DFT results

AgCaAlAs2 (Pmmm) / PBE+D4 / electronic density of states near the Fermi level (within about 0.2 eV): 0.345 states/eV per atom
fcc Ni / DFT (LDA) / electronic density of states near the Fermi level (within about 0.2 eV): 1.600 states/eV per atom / mean magnitude of the group velocity on the Fermi surface: 2.968 10⁵ m/s / near-E$_{F}$ spin polarization: -79.55 % / G$_{H}$: 114.7 GPa / polycrystalline Young's modulus (Hill): 299.9 GPa / elastic tensor component C$_{11}$: 354.3 GPa; vs expt.: shear modulus 73 GPa (approximate, depends on sample preparation), Young's modulus 214 GPa (fcc), C11 246.5 GPa (single crystal, 293 K, adiabatic)
Pd$_{3}$AuInSn (#156) / LAK / electronic density of states near the Fermi level (within about 0.2 eV): 0.407 states/eV per atom
NaIn3 (Pm-3m) / DFT-PBE (remark: doubtful: the k-mesh, or the interpolation on it, may be too coarse) / electronic density of states near the Fermi level (within about 0.2 eV): 0.498 states/eV per atom
BaPbTi2S6 (P4/mmm) / PW91 / electronic density of states near the Fermi level (within about 0.2 eV): 0.289 states/eV per atom
TaTiN$_{2}$ (#44) / DFT-r2SCAN / electronic density of states near the Fermi level (within about 0.2 eV): 0.668 states/eV per atom / mean magnitude of the group velocity on the Fermi surface: 2.497 10⁵ m/s
Ag$_{3}$Cu$_{4}$Al$_{3}$ (#156) / PBE+SOC (remark: doubtful) / electronic density of states near the Fermi level (within about 0.2 eV): 0.219 states/eV per atom
ZrS2 (Fm-3m) / revPBE (remark: doubtful) / electronic density of states near the Fermi level (within about 0.2 eV): 0.125 states/eV per atom
beta1-NiZn, -0.5% uniaxial strain along [110] / optB88-vdW / electronic density of states near the Fermi level (within about 0.2 eV): 0.311 states/eV per atom / ΔE vs. the undeformed cell: 0.096 meV/atom / uniaxial stress σ (positive in tension): -0.520 GPa
TlSbGe$_{2}$N$_{4}$ (#82), on the lattice of TlYGe2N4 / vdW-DF2 / electronic density of states near the Fermi level (within about 0.2 eV): 0.498 states/eV per atom
HfTaSi2 (R-3m), -2% uniaxial strain along [11-20] / DFT-PBE / electronic density of states near the Fermi level (within about 0.2 eV): 0.522 states/eV per atom / mean magnitude of the group velocity on the Fermi surface: 4.719 10⁵ m/s
L12 PdCu$_{3}$, -1.5% biaxial strain in the (001) plane / revPBE / electronic density of states near the Fermi level (within about 0.2 eV): 0.365 states/eV per atom / mean magnitude of the group velocity on the Fermi surface: 7.090 10⁵ m/s
ordered Sn$_{0.125}$Si$_{0.875}$ (#156), on the lattice of GeSi7 / DFT-PBE / electronic density of states near the Fermi level (within about 0.2 eV): 0.104 states/eV per atom
TaMnPb$_{2}$Si$_{2}$ (#12) / DFT-r2SCAN / electronic density of states near the Fermi level (within about 0.2 eV): 0.484 states/eV per atom / near-E$_{F}$ spin polarization: -19.11 % / maximum local spin moment: 3.974 μ_B
bct Sn (#139) / DFT-r2SCAN / electronic density of states near the Fermi level (within about 0.2 eV): 0.526 states/eV per atom / mean magnitude of the group velocity on the Fermi surface: 15.36 10⁵ m/s / G$_{H}$: 12.98 GPa / polycrystalline Young's modulus (Hill): 35.87 GPa / elastic tensor component C$_{11}$: 60.55 GPa / elastic tensor component C$_{12}$: 39.46 GPa; vs expt.: Sn (tetragonal (white tin), I41/amd): Young's modulus 53 GPa; Sn (β (tetragonal), I41/amd): shear modulus 20.6 GPa
Fe$_{3}$PtNi$_{3}$ (#160), +2.4% biaxial strain in the (0001) plane / DFT (LDA) / electronic density of states near the Fermi level (within about 0.2 eV): 1.086 states/eV per atom / near-E$_{F}$ spin polarization: -67.36 % / maximum local spin moment: 2.775 μ_B